Computed values

- α-cristobalite SiO2(101) with a single-silanol density of 4.9 nm⁻², reaction O-SiH3* + glycol → O-SiH2(OCH2CH2OH)* + H2 (co-reactant's ligand exchange; following O-H* + SiH3(NiPr2) → O-SiH3* + HNiPr2; the grafted Si is bonded to one O of the surface), 1.63 nm² cell: RPBE//r2SCAN+rVV10 (remark: r2SCAN+rVV10 missed its lab check on barriers; a higher saddle may lie on the way) transition-state energy above the adsorbed reactants 1.50 eV, transition-state energy relative to the separated reactants 1.27 eV, Ea,rev (from adsorbed products) 2.18 eV